First-principles data

r²SCAN predicts that Rb2PtF8 in C2/m has a Pt–F nearest-neighbor distance of 1.88 angstrom, a minimum F–F interatomic distance of 1.97 angstrom and a Rb–F nearest-neighbor distance of 2.74 angstrom.
r²SCAN predicts that orthorhombic SnAg2Mg8 in Imm2, no. 44 has a Mg–Ag nearest-neighbor distance of 2.77 angstrom and a Mg–Sn nearest-neighbor distance of 2.90 angstrom.
r2SCAN+rVV10 predicts that monoclinic GaKBr3 in P21/m, no. 11 has a Ga–Br nearest-neighbor distance of 2.40 angstrom and a K–Br nearest-neighbor distance of 3.17 angstrom.
r2SCAN+rVV10 gives monoclinic TmHoCs2Se4 in P2/m, no. 10 a Tm–Se nearest-neighbor distance of 2.84 angstrom, a Ho–Se nearest-neighbor distance of 2.86 angstrom and a Cs–Se nearest-neighbor distance of 3.55 angstrom.
r2SCAN+rVV10 predicts that Cs2Pr2ThTe6 in C2/m has a Th–Te nearest-neighbor distance of 3.14 angstrom, a Pr–Te nearest-neighbor distance of 3.20 angstrom and a Cs–Te nearest-neighbor distance of 3.81 angstrom.
r²SCAN predicts that tetragonal ZnRh3 in I4/mmm, no. 139 has a minimum Rh–Rh interatomic distance of 2.68 angstrom and a Rh–Zn nearest-neighbor distance of 2.68 angstrom.
r²SCAN predicts that orthorhombic InMg in Pmma, no. 51 has a Mg–In nearest-neighbor distance of 3.10 angstrom.
r2SCAN+U+rVV10 predicts that Cs3Hg2MnCl9 in R-3m has a Mn–Cl nearest-neighbor distance of 2.56 angstrom, a Hg–Cl nearest-neighbor distance of 2.61 angstrom and a Cs–Cl nearest-neighbor distance of 3.67 angstrom.
r²SCAN gives monoclinic RuZr2Si2 in C2/m, no. 12 a Ru–Si nearest-neighbor distance of 2.34 angstrom and a Zr–Si nearest-neighbor distance of 2.74 angstrom.
r²SCAN gives WRh4Pt7 in P-1 a minimum Pt–Pt interatomic distance of 2.71 angstrom, a Rh–Pt nearest-neighbor distance of 2.71 angstrom and a W–Pt nearest-neighbor distance of 2.71 angstrom.
r²SCAN predicts that Li3DyEr2S6 in C2/m has an Er–S nearest-neighbor distance of 2.70 angstrom, a Li–S nearest-neighbor distance of 2.70 angstrom and a Dy–S nearest-neighbor distance of 2.72 angstrom.
r²SCAN gives rhombohedral GaV2C in R-3m, no. 166 a V–C nearest-neighbor distance of 2.01 angstrom and a V–Ga nearest-neighbor distance of 2.72 angstrom.
r2SCAN+rVV10 predicts that monoclinic C20H10F8N2 in P21, no. 4 has a H–N nearest-neighbor distance of 1.01 angstrom, a C–H nearest-neighbor distance of 1.08 angstrom, a C–F nearest-neighbor distance of 1.33 angstrom and a minimum C–C interatomic distance of 1.37 angstrom.
r2SCAN+rVV10 predicts that rhombohedral PtY8As3Te4 in R-3m, no. 166 has an Y–Pt nearest-neighbor distance of 2.82 angstrom, an Y–As nearest-neighbor distance of 2.87 angstrom and an Y–Te nearest-neighbor distance of 3.11 angstrom.
r²SCAN gives monoclinic HoDy2Na3S6 in C2/m, no. 12 a Ho–S nearest-neighbor distance of 2.73 angstrom, a Dy–S nearest-neighbor distance of 2.74 angstrom and a Na–S nearest-neighbor distance of 2.91 angstrom.
r2SCAN+rVV10 gives monoclinic ThTl4Te4 in C2/m, no. 12 a Th–Te nearest-neighbor distance of 3.10 angstrom and a Tl–Te nearest-neighbor distance of 3.18 angstrom.
r2SCAN+rVV10 gives monoclinic C3H4N2O2 in C2/c, no. 15 a H–N nearest-neighbor distance of 1.02 angstrom, a C–H nearest-neighbor distance of 1.09 angstrom and a C–O nearest-neighbor distance of 1.23 angstrom.
r²SCAN gives hexagonal Ag2Mg3Sr in P6/mmm, no. 191 a Mg–Ag nearest-neighbor distance of 2.86 angstrom and a Sr–Ag nearest-neighbor distance of 3.52 angstrom.
r²SCAN gives Cs2InPu3O12 in R-3m a Pu–O nearest-neighbor distance of 1.91 angstrom, an In–O nearest-neighbor distance of 2.14 angstrom and a Cs–O nearest-neighbor distance of 3.38 angstrom.
r²SCAN gives monoclinic ZnFeSc4 in C2/c, no. 15 a Sc–Fe nearest-neighbor distance of 2.58 angstrom and a Sc–Zn nearest-neighbor distance of 2.83 angstrom.
r²SCAN gives orthorhombic GaPtRh4 in Cmmm, no. 65 a minimum Rh–Rh interatomic distance of 2.63 angstrom, a Rh–Ga nearest-neighbor distance of 2.70 angstrom and a Rh–Pt nearest-neighbor distance of 2.71 angstrom.
r²SCAN gives orthorhombic MgRb2H4 in Pnma, no. 62 a Mg–H nearest-neighbor distance of 1.83 angstrom and a Rb–H nearest-neighbor distance of 2.81 angstrom.
r2SCAN+U gives monoclinic VCa2SrF8 in P2/m, no. 10 a V–F nearest-neighbor distance of 2.12 angstrom, a Ca–F nearest-neighbor distance of 2.28 angstrom and a Sr–F nearest-neighbor distance of 2.40 angstrom.
r²SCAN gives rhombohedral Sc3Y4 in R-3, no. 148 an Y–Sc nearest-neighbor distance of 3.28 angstrom and a minimum Y–Y interatomic distance of 3.39 angstrom.
r²SCAN gives CaMgIn5 in P4/mmm a Mg–In nearest-neighbor distance of 2.95 angstrom, a minimum In–In interatomic distance of 3.23 angstrom and a Ca–In nearest-neighbor distance of 3.28 angstrom.
r²SCAN gives tetragonal Mo2VTi in P4/mmm, no. 123 a V–Mo nearest-neighbor distance of 2.65 angstrom and a Ti–Mo nearest-neighbor distance of 2.73 angstrom.
r²SCAN gives tetragonal Pt15Mn4Zr in P4/mmm, no. 123 a Mn–Pt nearest-neighbor distance of 2.75 angstrom, a minimum Pt–Pt interatomic distance of 2.76 angstrom and a Zr–Pt nearest-neighbor distance of 2.78 angstrom.
r2SCAN+U gives Fr2CoF5 in Pmmm a Co–F nearest-neighbor distance of 1.89 angstrom and a Fr–F nearest-neighbor distance of 3.15 angstrom.
r²SCAN predicts that tetragonal PbTaTi2 in P4/mmm, no. 123 has a Ti–Ta nearest-neighbor distance of 2.83 angstrom and a Ti–Pb nearest-neighbor distance of 2.97 angstrom.
r²SCAN predicts that monoclinic Na2PtSe2O6 in C2/m, no. 12 has a Se–O nearest-neighbor distance of 1.65 angstrom, a Pt–O nearest-neighbor distance of 2.02 angstrom and a Na–O nearest-neighbor distance of 2.28 angstrom.
r²SCAN gives NbNi3P2 in Pm a Ni–P nearest-neighbor distance of 2.14 angstrom and a Nb–P nearest-neighbor distance of 2.49 angstrom.
r²SCAN predicts that tetragonal PtRuYGe2 in I-4m2, no. 119 has a Pt–Ge nearest-neighbor distance of 2.46 angstrom, a Ru–Ge nearest-neighbor distance of 2.46 angstrom and an Y–Ge nearest-neighbor distance of 3.18 angstrom.